Within r2SCAN, GaN in the P63mc structure containing 6.1×10²⁰ lead impurities per cubic centimeter on 1.39% of the gallium lattice positions (periodic dopants in the neutral charge state, lattice vectors of the r2SCAN-relaxed undoped host, spin-orbit effects omitted) (remark: not checked against measurements; its carriers are neither clearly free nor bound) is found to have a computed mean energy of the majority-spin Pb s level in the gap (above the valence band edge) of 1.97 eV, a computed bottom of the majority-spin Pb s level in the gap (above the valence band edge) of 1.84 eV, a computed top of the majority-spin Pb s level in the gap (above the valence band edge) of 2.02 eV, a filling of the majority-spin Pb s level in the gap of 99 % and a share on Pb of the majority-spin Pb s level in the gap of 31 %. the P63mc phase of AlN incorporating 1.3×10²¹ Pb atoms per cm³ in place of 2.78% of its Al atoms (periodically doped with neutral impurities, r2SCAN cell parameters from before doping, excluding SOC) was studied in LAK on r2SCAN geometries (remark: not checked against measurements), where its computed mean energy of the majority-spin Pb s level in the gap (above the valence band edge) equals 2.73 eV, its computed bottom of the majority-spin Pb s level in the gap (above the valence band edge) equals 2.57 eV, its computed top of the majority-spin Pb s level in the gap (above the valence band edge) equals 2.81 eV, its filling of the majority-spin Pb s level in the gap equals 100 % and its share on Pb of the majority-spin Pb s level in the gap equals 35 %.